Computed values

Calculations on CrN (I4/mmm) (uniaxially strained by +2% along [001], zero transverse strain) with PBEsol (remark: doubtful) yield a density of electronic states g(E) within roughly 0.4 eV on either side of the Fermi level of 0.638 states/eV per atom.

Calculations on Ni8CoFe3 (Pmmm) with r²SCAN yield a density of electronic states g(E) within roughly 0.4 eV on either side of the Fermi level of 0.532 states/eV per atom, an electron spin polarization in an energy window around EF of -49.00 % and a largest atomic spin magnetic moment of 3.135 μ_B.

With SCAN, we obtain for NiPtTi2Si2 (Pmn21) a density of electronic states g(E) within roughly 0.4 eV on either side of the Fermi level of 0.405 states/eV per atom.

Calculations on W3TaO8 (P2/m) with r²SCAN yield a density of electronic states g(E) within roughly 0.4 eV on either side of the Fermi level of 0.360 states/eV per atom.

Calculations on CoCdO2 (P-4m2) with PBEsol (remark: doubtful) yield a density of electronic states g(E) within roughly 0.4 eV on either side of the Fermi level of 0.500 states/eV per atom.

With PBE, we obtain for W5GeSi9 (Imm2) (-3.6% uniaxial strain along [010]) a density of electronic states g(E) within roughly 0.4 eV on either side of the Fermi level of 0.166 states/eV per atom.

Calculations on Al3O4 (Imma) (external pressure of 6 GPa) with RPBE yield a density of electronic states g(E) within roughly 0.4 eV on either side of the Fermi level of 0.183 states/eV per atom.

With LDA, we obtain for MoW2NbS8 (P3m1) a density of electronic states g(E) within roughly 0.4 eV on either side of the Fermi level of 0.198 states/eV per atom.

Calculations on La3TiAl2O9 (Cmmm) with LDA yield a density of electronic states g(E) within roughly 0.4 eV on either side of the Fermi level of 0.296 states/eV per atom, an electron spin polarization in an energy window around EF of 12.56 % and a largest atomic spin magnetic moment of 0.265 μ_B.

Calculations on Cr5Te8 (P-3m1) with PBEsol yield a density of electronic states g(E) within roughly 0.4 eV on either side of the Fermi level of 0.457 states/eV per atom, an electron spin polarization in an energy window around EF of 64.15 % and a largest atomic spin magnetic moment of 3.121 μ_B.

Calculations on ZnCd3Pb2Se6 (P4/mmm) with PBEsol yield a density of electronic states g(E) within roughly 0.4 eV on either side of the Fermi level of 0.201 states/eV per atom.

With PBEsol, we obtain for Zn4Cu4AsP3 (P-43m) a density of electronic states g(E) within roughly 0.4 eV on either side of the Fermi level of 0.092 states/eV per atom.

Calculations on Mn2CoNi (Pmmm) (-1% biaxial strain in the (001) plane) with PBEsol yield a density of electronic states g(E) within roughly 0.4 eV on either side of the Fermi level of 1.254 states/eV per atom, a largest atomic spin magnetic moment of 1.991 μ_B, a strain energy of 3.288 meV atom⁻¹ and a mean in-plane normal stress in the tension-positive convention of -4.969 GPa.

Calculations on MoSi2C3 (P3m1) with PBE yield a density of electronic states g(E) within roughly 0.4 eV on either side of the Fermi level of 0.314 states/eV per atom.

With PBE, we obtain for Sn3Ag12Sb (Pmm2) a density of electronic states g(E) within roughly 0.4 eV on either side of the Fermi level of 0.264 states/eV per atom.

Calculations on VBiN2Br2 (Amm2) with PBE+D3(BJ) (remark: doubtful) yield a density of electronic states g(E) within roughly 0.4 eV on either side of the Fermi level of 0.689 states/eV per atom.